Computed values

## single titanium atom on the (10-10) face of ruthenium
DFT (PBEsol) results
remark: the same calculation in r2SCAN+rVV10 missed its lab check on metal adatoms
adsorption energy from the free atom (negative if bound): -6.953 eV

## single bismuth atom on the (100) face of platinum
DFT (PBEsol) results
remark: the same calculation in r2SCAN+rVV10 missed its lab check on metal adatoms
adsorption energy from the free atom (negative if bound): -5.738 eV

## a single Co adatom on Ag(111) under 3% of biaxial compression
RPBE results
remark: the same calculation in r2SCAN+rVV10 missed its lab check on metal adatoms
adsorption energy from the free atom (negative if bound): -1.760 eV

## single adsorbed silver atom on (110)-oriented tantalum strained 3% in biaxial tension
RPBE results
remark: the same calculation in r2SCAN+rVV10 missed its lab check on metal adatoms
adsorption energy from the free atom (negative if bound): -2.568 eV

## single cobalt adatom on Cu(111) whose surface layer is a quarter Ti
r²SCAN+rVV10 results
remark: this method missed its lab check on metal adatoms; the adatom is metastable, as it's lower once it enters or rearranges the surface; functionals disagree on its spin; the added element's arrangement is assumed
adsorption energy from the free atom (negative if bound): -3.373 eV

## a single Pb adatom on Al(111)
r²SCAN+rVV10 results
remark: this method missed its lab check on metal adatoms
adsorption energy from the free atom (negative if bound): -2.984 eV

## single zinc atom on the (111) face of iridium
r²SCAN+rVV10 results
remark: this method missed its lab check on metal adatoms
adsorption energy from the free atom (negative if bound): -2.078 eV

## single Rh atom adsorbed on the pristine β-Mo2N(001) surface
r²SCAN+rVV10 results
remark: this method missed its lab check on metal adatoms; the slab's magnetism may be an artefact
adsorption energy from the free atom (negative if bound): -5.146 eV

## single Ni adatom on clean GaAs(110)
rev-vdW-DF2 results
remark: the same calculation in r2SCAN+rVV10 missed its lab check on metal adatoms; the adatom is metastable, as it's lower once it enters or rearranges the surface; the program warned about an electronic state
adsorption energy from the free atom (negative if bound): -2.936 eV

## single S adatom on the adsorbate-free Ti-terminated TiN(111) face
rev-vdW-DF2 results
remark: not checked against measurements; the program warned about an electronic state
adsorption energy from the free atom (negative if bound): -6.902 eV

## single zinc adatom on 4H-SiC(0001) bearing one H on each top Si atom
DFT (PBEsol) results
remark: the same calculation in r2SCAN+rVV10 missed its lab check on metal adatoms
adsorption energy from the free atom (negative if bound): -0.050 eV

## single Zr adatom on bare CoSi2(111), ending in a Si-Co-Si trilayer
rev-vdW-DF2 results
remark: the same calculation in r2SCAN+rVV10 missed its lab check on metal adatoms
adsorption energy from the free atom (negative if bound): -7.512 eV